At the DFT-PBEsol level, BeZnS2 (R3m) (+2% biaxial strain in the (0001) plane) shows a mean electron mass of 0.41 electron masses.

At the DFT-PBEsol level, defect chalcopyrite HgGa2Se4 (I-4) (-2% biaxial strain in the (001) plane) shows a hole mass (harmonic mean over directions) of 0.203 m_e, an energy relative to the unstrained cell of 3.160 meV/atom and a mean in-plane stress, positive in tension of -0.932 GPa.

According to MACE-MPA-0 (machine-learned potential), TiZrC<sub>2</sub> (P4/mmm) has an energy of formation of -0.77 eV per atom.

According to DFT (LDA), MgRhAs2 (R3m) has a volume of 22.4 Å³ per atom.